First-principles data

At the DFT-r2SCAN level, AgRhF6 in P-1 shows a density-of-states mass of conduction electrons of 3.5 m_e, a conduction band effective density of states N$_{c}$ at 300 K of 1.7e+20 cm⁻³, an energy separation to the next conduction band of the same spin of 0.04 eV, an E$_{CBM}$(opposite spin) − E$_{CBM}$ of 2.15 eV, a valence-band hole effective mass of 2.5 m_e and a valence-band density-of-states effective mass of 3.5 m_e.
According to DFT-r2SCAN, rhombohedral Li$_{4}$Sm$_{3}$HoSe$_{8}$ in R$\bar{3}$m has a density-of-states mass of conduction electrons of 0.67 m_e, a conduction band effective density of states N$_{c}$ at 300 K of 1.4e+19 cm⁻³, an energy offset of the second conduction band from the first of 0.03 eV, a valence-band hole effective mass of 0.76 m_e, a valence-band density-of-states effective mass of 1.9 m_e and an effective density of states in the valence band at 300 K of 6.4e+19 cm⁻³.
According to r2SCAN+rVV10, CsLiCl2 in C2/c has a density-of-states mass of conduction electrons of 0.44 m_e, a conduction band effective density of states N$_{c}$ at 300 K of 7.3e+18 cm⁻³, an energy offset of the second conduction band from the first of 0.63 eV, a valence-band hole effective mass of 5.6 m_e, a valence-band density-of-states effective mass of 9.3 m_e and an effective density of states in the valence band at 300 K of 7.2e+20 cm⁻³.
At the r2SCAN+U level, tetragonal MnFeSbO$_{6}$ in P4$_{2}$nm shows a density-of-states mass of conduction electrons of 6.4 m_e, a conduction band effective density of states N$_{c}$ at 300 K of 4.1e+20 cm⁻³, an energy separation to the next conduction band of the same spin of 0.00 eV, a valence-band hole effective mass of 1.7 m_e, a valence-band density-of-states effective mass of 1.7 m_e and an effective density of states in the valence band at 300 K of 5.4e+19 cm⁻³.
According to DFT-r2SCAN, tetragonal Zr$_{3}$SnO$_{8}$ in I$\bar{4}$2m has a density-of-states mass of conduction electrons of 1.2 m_e, a conduction band effective density of states N$_{c}$ at 300 K of 3.2e+19 cm⁻³, an energy offset of the second conduction band from the first of 0.55 eV, a valence-band hole effective mass of 2.5 m_e, a valence-band density-of-states effective mass of 4.3 m_e and an effective density of states in the valence band at 300 K of 2.2e+20 cm⁻³.
According to r2SCAN+U, orthorhombic MnVF$_{4}$ in Cmmm has a density-of-states mass of conduction electrons of 0.35 m_e, a conduction band effective density of states N$_{c}$ at 300 K of 5.2e+18 cm⁻³, an energy separation to the next conduction band of the same spin of 2.24 eV, an E$_{CBM}$(opposite spin) − E$_{CBM}$ of 0.25 eV, a valence-band hole effective mass of 13 m_e and a valence-band density-of-states effective mass of 15 m_e.
At the r2SCAN+rVV10 level, monoclinic Fr$_{2}$VSe$_{2}$S in C2/m shows a density-of-states mass of conduction electrons of 6.6 m_e, a conduction band effective density of states N$_{c}$ at 300 K of 4.3e+20 cm⁻³, an energy offset of the second conduction band from the first of 0.29 eV, a valence-band hole effective mass of 6.4 m_e, a valence-band density-of-states effective mass of 8.7 m_e and an effective density of states in the valence band at 300 K of 6.5e+20 cm⁻³.
According to DFT-r2SCAN, monoclinic CmTaO$_{4}$ in P2/c has a density-of-states mass of conduction electrons of 4.4 m_e, a conduction band effective density of states N$_{c}$ at 300 K of 2.3e+20 cm⁻³, an energy separation to the next conduction band of the same spin of 0.12 eV, a valence-band hole effective mass of 14 m_e, a valence-band density-of-states effective mass of 17 m_e and an effective density of states in the valence band at 300 K of 1.8e+21 cm⁻³.
According to DFT-r2SCAN, La₃AgSnS₇ in P6₃ has a density-of-states mass of conduction electrons of 3.1 m_e, a conduction band effective density of states N$_{c}$ at 300 K of 1.3e+20 cm⁻³, an energy offset of the second conduction band from the first of 0.12 eV, a valence-band hole effective mass of 1.4 m_e, a valence-band density-of-states effective mass of 2.3 m_e and an effective density of states in the valence band at 300 K of 8.5e+19 cm⁻³.
At the r2SCAN+rVV10 level, monoclinic CsKSnSe$_{2}$S in C2/m shows a density-of-states mass of conduction electrons of 0.54 m_e, a conduction band effective density of states N$_{c}$ at 300 K of 1e+19 cm⁻³, an energy offset of the second conduction band from the first of 0.21 eV, a valence-band hole effective mass of 1.6 m_e, a valence-band density-of-states effective mass of 2.1 m_e and an effective density of states in the valence band at 300 K of 7.6e+19 cm⁻³.
At the r2SCAN+U level, triclinic FeV$_{2}$(PO$_{4}$)$_{3}$ in P$\bar{1}$ shows a density-of-states mass of conduction electrons of 9.2 m_e, a conduction band effective density of states N$_{c}$ at 300 K of 7e+20 cm⁻³, an energy separation to the next conduction band of the same spin of 0.00 eV, an E$_{CBM}$(opposite spin) − E$_{CBM}$ of 1.03 eV, a valence-band hole effective mass of 5.0 m_e and a valence-band density-of-states effective mass of 4.1 m_e.
According to DFT-r2SCAN, wurtzite-stannite Cu$_{2}$MgSiSe$_{4}$ has a density-of-states mass of conduction electrons of 0.18 m_e, a conduction band effective density of states N$_{c}$ at 300 K of 1.9e+18 cm⁻³, an energy offset of the second conduction band from the first of 0.55 eV, a valence-band hole effective mass of 0.91 m_e, a valence-band density-of-states effective mass of 1.2 m_e and an effective density of states in the valence band at 300 K of 3.4e+19 cm⁻³.
According to DFT-r2SCAN, orthorhombic Sr$_{2}$MgN$_{2}$ in Ibam has a density-of-states mass of conduction electrons of 0.47 m_e, a conduction band effective density of states N$_{c}$ at 300 K of 8.2e+18 cm⁻³, an energy offset of the second conduction band from the first of 0.95 eV, a valence-band hole effective mass of 0.75 m_e, a valence-band density-of-states effective mass of 0.80 m_e and an effective density of states in the valence band at 300 K of 1.8e+19 cm⁻³.
According to r2SCAN+rVV10, C2H6N4S in C2/c has a density-of-states mass of conduction electrons of 3.1 m_e, a conduction band effective density of states N$_{c}$ at 300 K of 1.4e+20 cm⁻³, an energy offset of the second conduction band from the first of 0.03 eV, a valence-band hole effective mass of 11 m_e, a valence-band density-of-states effective mass of 15 m_e and an effective density of states in the valence band at 300 K of 1.4e+21 cm⁻³.
According to r2SCAN+rVV10, Tl3YI6 in C2 has a density-of-states mass of conduction electrons of 0.61 m_e, a conduction band effective density of states N$_{c}$ at 300 K of 1.2e+19 cm⁻³, an energy offset of the second conduction band from the first of 0.30 eV, a valence-band hole effective mass of 0.68 m_e, a valence-band density-of-states effective mass of 0.69 m_e and an effective density of states in the valence band at 300 K of 1.4e+19 cm⁻³.
At the r2SCAN+rVV10 level, CaGeBr in R-3m shows a density-of-states mass of conduction electrons of 1.0 m_e, a conduction band effective density of states N$_{c}$ at 300 K of 2.6e+19 cm⁻³, an energy offset of the second conduction band from the first of 1.06 eV, a valence-band hole effective mass of 0.63 m_e, a valence-band density-of-states effective mass of 0.63 m_e and an effective density of states in the valence band at 300 K of 1.3e+19 cm⁻³.
At the r2SCAN+rVV10 level, orthorhombic Cs$_{2}$MgCl$_{4}$ in Pnma shows a density-of-states mass of conduction electrons of 0.42 m_e, a conduction band effective density of states N$_{c}$ at 300 K of 6.7e+18 cm⁻³, an energy offset of the second conduction band from the first of 0.91 eV, a valence-band hole effective mass of 3.3 m_e, a valence-band density-of-states effective mass of 9.2 m_e and an effective density of states in the valence band at 300 K of 6.9e+20 cm⁻³.
At the r2SCAN+rVV10 level, trigonal In$_{3}$OCl$_{7}$ in P3m1 shows a density-of-states mass of conduction electrons of 0.40 m_e, a conduction band effective density of states N$_{c}$ at 300 K of 6.3e+18 cm⁻³, an energy offset of the second conduction band from the first of 1.17 eV, a valence-band hole effective mass of 8.7 m_e, a valence-band density-of-states effective mass of 21 m_e and an effective density of states in the valence band at 300 K of 2.4e+21 cm⁻³.
According to DFT-r2SCAN, RbK₂Cu₃P₂ in R3̄m has a density-of-states mass of conduction electrons of 1.1 m_e, a conduction band effective density of states N$_{c}$ at 300 K of 2.9e+19 cm⁻³, an energy offset of the second conduction band from the first of 0.46 eV, a valence-band hole effective mass of 1.2 m_e, a valence-band density-of-states effective mass of 2.3 m_e and an effective density of states in the valence band at 300 K of 8.5e+19 cm⁻³.
According to r2SCAN+rVV10, cubic Fr$_{2}$KInCl$_{6}$ in Fm$\bar{3}$m has a density-of-states mass of conduction electrons of 0.53 m_e, a conduction band effective density of states N$_{c}$ at 300 K of 9.7e+18 cm⁻³, an energy offset of the second conduction band from the first of 1.84 eV, a valence-band hole effective mass of 3.3 m_e, a valence-band density-of-states effective mass of 11 m_e and an effective density of states in the valence band at 300 K of 9.5e+20 cm⁻³.
At the r2SCAN+rVV10 level, tetragonal K$_{2}$MgSnSe$_{4}$ in I$\bar{4}$2m shows a density-of-states mass of conduction electrons of 0.43 m_e, a conduction band effective density of states N$_{c}$ at 300 K of 7.1e+18 cm⁻³, an energy offset of the second conduction band from the first of 2.28 eV, a valence-band hole effective mass of 0.98 m_e, a valence-band density-of-states effective mass of 3.0 m_e and an effective density of states in the valence band at 300 K of 1.3e+20 cm⁻³.
According to r2SCAN+U, rhombohedral MgCo$_{4}$O$_{8}$ in R3m has a density-of-states mass of conduction electrons of 6.4 m_e, a conduction band effective density of states N$_{c}$ at 300 K of 4.1e+20 cm⁻³, an energy separation to the next conduction band of the same spin of 0.21 eV, a valence-band hole effective mass of 17 m_e, a valence-band density-of-states effective mass of 17 m_e and an effective density of states in the valence band at 300 K of 1.8e+21 cm⁻³.
According to r2SCAN+rVV10, tetragonal K$_{2}$Eu$_{2}$BiSb in P4mm has a density-of-states mass of conduction electrons of 0.55 m_e, a conduction band effective density of states N$_{c}$ at 300 K of 1e+19 cm⁻³, an energy separation to the next conduction band of the same spin of 0.05 eV, an E$_{CBM}$(opposite spin) − E$_{CBM}$ of 0.33 eV, a valence-band density-of-states effective mass of 41 m_e and an effective density of states in the valence band at 300 K of 6.5e+21 cm⁻³.
At the r2SCAN+rVV10 level, C13H16N2O4 in P-1 shows a density-of-states mass of conduction electrons of 6.3 m_e, a conduction band effective density of states N$_{c}$ at 300 K of 4e+20 cm⁻³, an energy offset of the second conduction band from the first of 0.01 eV, a valence-band hole effective mass of 1.2 m_e, a valence-band density-of-states effective mass of 2.7 m_e and an effective density of states in the valence band at 300 K of 1.1e+20 cm⁻³.
According to r2SCAN+U, monoclinic CeAc$_{2}$NiO$_{6}$ in C2/m has a density-of-states mass of conduction electrons of 41 m_e, a conduction band effective density of states N$_{c}$ at 300 K of 6.7e+21 cm⁻³, an energy separation to the next conduction band of the same spin of 0.02 eV, a valence-band hole effective mass of 1.4 m_e, a valence-band density-of-states effective mass of 2.5 m_e and an effective density of states in the valence band at 300 K of 9.7e+19 cm⁻³.
At the r2SCAN+rVV10 level, monoclinic Tl$_{3}$Ce$_{2}$NdS$_{6}$ in C2/m shows a density-of-states mass of conduction electrons of 7.5 m_e, a conduction band effective density of states N$_{c}$ at 300 K of 5.2e+20 cm⁻³, an energy separation to the next conduction band of the same spin of 0.00 eV, an E$_{CBM}$(opposite spin) − E$_{CBM}$ of 0.32 eV, a valence-band density-of-states effective mass of 13 m_e and an effective density of states in the valence band at 300 K of 1.2e+21 cm⁻³.
At the DFT-r2SCAN level, CuInMo2O8 in C2/c shows a density-of-states mass of conduction electrons of 3.6 m_e, a conduction band effective density of states N$_{c}$ at 300 K of 1.7e+20 cm⁻³, an energy offset of the second conduction band from the first of 0.28 eV, a valence-band hole effective mass of 2.9 m_e, a valence-band density-of-states effective mass of 5.4 m_e and an effective density of states in the valence band at 300 K of 3.2e+20 cm⁻³.
According to DFT-r2SCAN, orthorhombic ZnTeO$_{3}$ (zinc tellurite) in Pbca has a density-of-states mass of conduction electrons of 4.3 m_e, a conduction band effective density of states N$_{c}$ at 300 K of 2.2e+20 cm⁻³, an energy offset of the second conduction band from the first of 0.00 eV, a valence-band hole effective mass of 3.0 m_e, a valence-band density-of-states effective mass of 6.6 m_e and an effective density of states in the valence band at 300 K of 4.3e+20 cm⁻³.
According to r2SCAN+rVV10, cubic Ba$_{4}$GeP$_{4}$ in P$\bar{4}$3n has a density-of-states mass of conduction electrons of 3.8 m_e, a conduction band effective density of states N$_{c}$ at 300 K of 1.8e+20 cm⁻³, an energy offset of the second conduction band from the first of 0.00 eV, a valence-band hole effective mass of 1.2 m_e, a valence-band density-of-states effective mass of 6.6 m_e and an effective density of states in the valence band at 300 K of 4.3e+20 cm⁻³.
At the r2SCAN+rVV10 level, orthorhombic Ca$_{2}$MgSb$_{2}$ in Cmc2$_{1}$ shows a density-of-states mass of conduction electrons of 0.46 m_e, a conduction band effective density of states N$_{c}$ at 300 K of 7.8e+18 cm⁻³, an energy offset of the second conduction band from the first of 1.25 eV, a valence-band hole effective mass of 0.40 m_e, a valence-band density-of-states effective mass of 0.54 m_e and an effective density of states in the valence band at 300 K of 9.8e+18 cm⁻³.
According to r2SCAN+U, monoclinic Na$_{4}$AlV$_{3}$O$_{8}$ in C2/m has a density-of-states mass of conduction electrons of 2.5 m_e, a conduction band effective density of states N$_{c}$ at 300 K of 1e+20 cm⁻³, an energy separation to the next conduction band of the same spin of 0.36 eV, an E$_{CBM}$(opposite spin) − E$_{CBM}$ of 0.18 eV, a valence-band hole effective mass of 3.8 m_e and a valence-band density-of-states effective mass of 3.8 m_e.
According to DFT-r2SCAN, trigonal CsTlPbF$_{6}$ in P312 has a density-of-states mass of conduction electrons of 10 m_e, a conduction band effective density of states N$_{c}$ at 300 K of 8.5e+20 cm⁻³, an energy offset of the second conduction band from the first of 1.95 eV, a valence-band hole effective mass of 6.9 m_e, a valence-band density-of-states effective mass of 13 m_e and an effective density of states in the valence band at 300 K of 1.2e+21 cm⁻³.